First-principles data

Compound & Symmetry & Case & Theory & Remark & Result \\
\hline
surface reaction Al(C₂H₅)₃F* + RuF₄* ⟶ Al(C₂H₅)₂F* + Ru(C₂H₅)F₄* on the Al/Ru-terminated RuAl(110) slab & - & - & optB88-vdW//rev-vdW-DF2 & the same calculation in rev-vdW-DF2 missed its lab check; a bond is so stretched that an adsorbate may be little more than its pieces; the barrier may be far too high, as the path may not begin at the reactant's lowest pose; the path's real top is probably higher; only an estimate, as no saddle converged; further bonds break past the saddle & activation energy relative to the separately adsorbed reactants 1.87 eV \\
WO₃ & P2₁/c, No. 14 & Ag interstitial defect & hybrid DFT (HSE06) & this charge state isn't settled & Ag–O nearest-neighbour bond length for charge +3 1.98 Å; Ag–O nearest-neighbour bond length for charge +2 2.12 Å; Ag–O nearest-neighbour bond length for charge +1 2.35 Å \\
4H-SiC & P6₃mc, No. 186 & S-C pair (S_C–Cᵢ), 4H, charge state +1, S = 1/2, C(h) site, approx. C1 symmetry & PBEsol on HSE06 geometries & - & total spin population on the C atoms 0.76 electrons; total spin population on the S atoms 0.02 electrons; total spin population on the Si atoms 0.22 electrons \\
Ga-Zn-O in the amorphous phase (Ga:Zn at. ratio 1:2) & - & H atom (neighbours Ga at 1.62 Å (which has 3 O), Zn at 1.97 Å (3 O); nearest O at 2.76 and 2.85 Å) at an O vacancy holding one H (charge 0; as H on metal; the missing O was bonded to 1 Ga and 3 Zn; nearest metals Ga at 2.0 Å, Zn at 2.0 Å, Zn at 2.3 Å, Zn at 2.4 Å and Ga at 3.6 Å) & DFT (r2SCAN) & a learned potential made the glass; this form is never the stable one in HSE06 & atomic s spin population ρs in the PAW sphere 0.010 electrons \\
shorted MIM structure with TiN(001) plates and a (001)-oriented P4mm PbZr₀.₅Ti₀.₅O₃ insulator & - & 16 cation planes thick, ending in (Zr,Ti)O2 below and PbO above, ordered alloy, rock-salt TiN strained to fit the film, abrupt single-domain model, at the bottom electrode & PBEsol with a finer k-mesh on r²SCAN+rVV10 geometries & the same calculation in r2SCAN+rVV10 missed its lab check; the electrode is strained by up to 5.5%; sensitive to spin; a band edge may be pinned at the Fermi level; carriers spilled into the film in r2SCAN+rVV10, so barriers and fields reflect a pinned band edge, not the interface; electrons in the film probably pin an interface's barrier; includes any change in the interface's bonding & electron barrier change ΔΦn upon polarization switching (away from the electrode minus toward it) 0.47 eV \\
otherwise H-saturated Si(110) surface & - & band of the Si-H stretch of SiH bonded to three Si (4 modes per cell) at the reacting site after the step SnCl4(g) → SnCl3* + Cl* (at two bonded surface atoms (bare Si and bare Si)), 1.3 nm² supercell & rev-vdW-DF2 & not checked against measurements; the product may have lower forms & infrared intensity per cell for polarization perpendicular to the surface 11 km/mol \\
single W adatom on Al(111) with Ru in a quarter of its top layer & - & - & r²SCAN+rVV10 & not checked against measurements; the adatom is metastable, as it's lower once it enters or rearranges the surface; a lower route may have been missed; the adatom is partly embedded, or the surface buckles under it; probably depends on the cell's size; functionals disagree on its spin; the added element's arrangement is assumed & activation energy for adatom exchange with a surface atom 0.151 eV \\
gas-phase dissociative electron attachment e⁻ + Y(OH)(OEt)2 → Y(OEt)2⁻ + OH & - & - & r²SCAN-D4//ωB97X-D3(BJ) & not checked against measurements & thermodynamic threshold (T = 0 K) 4.46 eV \\